First-principles data

Q: What does hybrid DFT (HSE06) give for P on S's site in Zn4SeS3 (P-43m) (an ordered alloy)?
A: The r_min(P–Zn), charge state q = +1 is 2.31 Å, the distance of the P atom from the lattice site, charge +1 is 0.78 Å, the r_min(P–Zn), charge state q = 0 is 2.32 Å and the distance of the P atom from the lattice site, charge 0 is 0.08 Å.